First-principles data

SiHN(C(CH₃)(NCH₃))(CH₃) on a (111)-oriented Ni surface | RPBE//rev-vdW-DF2 (remark: the same calculation in rev-vdW-DF2 missed its lab check) | reaction energy of formation from gaseous CH₄, NH₃, SiH₄ and H₂ 4.69 eV